First-principles data

- bare β-Si3N4(0001), reaction ZrCp(NMe2)3 → Zr(C5H5)(NMe2)2* + NMe2* (dissociative adsorption), periodic cell with a 1.50 nm² cross section: transition-state theory on r2SCAN+rVV10 (remark: this method missed its lab check on barriers) log10 of the first-order rate constant in s⁻¹ for barrier crossing from the adsorbed state at 100 °C -3.7, log10 of the first-order rate constant in s⁻¹ for barrier crossing from the adsorbed state at 200 °C -0.3, log10 of the first-order rate constant in s⁻¹ for barrier crossing from the adsorbed state at 300 °C 2.0, log10 of the first-order rate constant in s⁻¹ for barrier crossing from the adsorbed state at 400 °C 3.6
- hexagonal La2O3(0001) hydroxylated to 10.0 OH/nm², reaction O-H* + La(iPrCp)3 → O-La(iPrCp)2* + iPrCpH (first ligand exchange), 1.20 nm² slab cell: transition-state theory on ωB97M-V//r2SCAN+rVV10 (remark: r2SCAN+rVV10 missed its lab check on barriers; a higher saddle may lie on the way; crowded by its periodic images; the products lie above the transition state) log₁₀ of the first-order rate constant for reaction from the adsorbed state, in s⁻¹, at 100 °C 0.9, log₁₀ of the first-order rate constant for reaction from the adsorbed state, in s⁻¹, at 200 °C 3.4, log₁₀ of the first-order rate constant for reaction from the adsorbed state, in s⁻¹, at 300 °C 5.0, log₁₀ of the first-order rate constant for reaction from the adsorbed state, in s⁻¹, at 400 °C 6.1
- hydroxylated m-HfO2(-111) (2.3 terminal OH nm⁻², 2.3 bridging OH nm⁻²), reaction Ni(CO)4 → Ni(CO)3* + CO (neutral ligand's displacement), 1.31 nm² slab cell: transition-state theory on ωB97M-V//r2SCAN+rVV10 (remark: not checked against measurements) log₁₀ of the first-order rate constant for reaction from the adsorbed state, in s⁻¹, at 300 °C 2.6, log₁₀ of the first-order rate constant for reaction from the adsorbed state, in s⁻¹, at 400 °C 4.2
- bare GaP(110), reaction Mg(C5H5)2(g) → MgC5H5* + C5H5* (dissociative adsorption; MgC5H5 goes to the P atom and C5H5 to the Ga atom) at two bonded surface atoms (bare Ga and bare P), 1.25 nm² slab cell: transition-state theory on r2SCAN+rVV10 (remark: this method missed its lab check on barriers) log₁₀ of the first-order rate constant for reaction from the adsorbed state, in s⁻¹, at 400 °C 3.5, log₁₀ of the first-order rate constant for reaction from the adsorbed state, in s⁻¹, at 550 °C 5.2, log₁₀ of the first-order rate constant for reaction from the adsorbed state, in s⁻¹, at 700 °C 6.4
- OH- and H-passivated Si(100)-2×1 with one of each per dimer, lined up on opposite sides of the dimer row, reaction O-H* + O-SiH(NMe2)2* → (O)2SiH(NMe2)* + HNMe2 (later ligand exchange; following O-H* + SiH(NMe2)3 → O-SiH(NMe2)2* + HNMe2; the grafted Si is bonded to one O of the surface), periodic cell with a 1.18 nm² cross section: transition-state theory on RPBE//r2SCAN+rVV10 (remark: r2SCAN+rVV10 missed its lab check on barriers; may be largely strain) base-10 logarithm of the rate constant in s⁻¹ for crossing the activation barrier at 100 °C 0.8, base-10 logarithm of the rate constant in s⁻¹ for crossing the activation barrier at 200 °C 3.4, base-10 logarithm of the rate constant in s⁻¹ for crossing the activation barrier at 300 °C 5.1, base-10 logarithm of the rate constant in s⁻¹ for crossing the activation barrier at 400 °C 6.3
- (111)B-oriented InAs with a clean 2×2 surface, reaction AsH2C(CH3)3(g) → AsHC(CH3)3* + H* (dissociative adsorption) at two atoms of one trimer (bare As and bare As), 1.92 nm² slab cell: transition-state theory on r2SCAN+rVV10 (remark: this method missed its lab check on barriers) log₁₀ of the first-order rate constant for reaction from the adsorbed state, in s⁻¹, at 400 °C -0.8, log₁₀ of the first-order rate constant for reaction from the adsorbed state, in s⁻¹, at 550 °C 1.7, log₁₀ of the first-order rate constant for reaction from the adsorbed state, in s⁻¹, at 700 °C 3.4
- otherwise clean Si(001)-2×1 in which one P atom sits in the nearest like top site that has no bond to the site, reaction SiH2Cl* → SiHCl* + H* (decomposition of an adsorbed fragment; the group's H moves to a surface Si atom that is three or more bonds from its site, and its Si atom bonds to a surface Si atom that is two bonds from its site) at the two atoms of one dimer (Si-SiH2Cl and Si-Cl), 2.36 nm² slab cell: transition-state theory on rev-vdW-DF2//r2SCAN+rVV10 (remark: r2SCAN+rVV10 missed its lab check on barriers; a bare dimer is flat rather than buckled in some state; a lower path may exist; its electronic state is in doubt; the reference surface relaxed to a lower form) log₁₀ of the first-order rate constant for barrier crossing at 400 °C, in s⁻¹ 3.8, log₁₀ of the first-order rate constant for barrier crossing at 600 °C, in s⁻¹ 5.9, log₁₀ of the first-order rate constant for barrier crossing at 800 °C, in s⁻¹ 7.2, log₁₀ of the first-order rate constant for barrier crossing at 1000 °C, in s⁻¹ 8.1
- otherwise clean GaAs(110), reaction H* + H* → H2(g) (recombinative desorption) at two bonded surface atoms (Ga-H and Sb-H), 1.35 nm² cell: transition-state theory on HSE06-D3(BJ)//r2SCAN+rVV10 (remark: r2SCAN+rVV10 missed its lab check on barriers) log₁₀ of the first-order rate constant for barrier crossing at 400 °C, in s⁻¹ 4.9, log₁₀ of the first-order rate constant for barrier crossing at 550 °C, in s⁻¹ 6.4, log₁₀ of the first-order rate constant for barrier crossing at 700 °C, in s⁻¹ 7.4